Computed values

Within DFT-r2SCAN, NiGe8Si56 (space group P-43m) (spin polarization neglected) is found to have a volume of 20 Å³/atom.
Sr4Ti3IrO12 (space group P4/m) was studied in DFT-HSE06, where its density equals 6.14 g/cm³ and its energy above competing phases equals -4 meV/atom.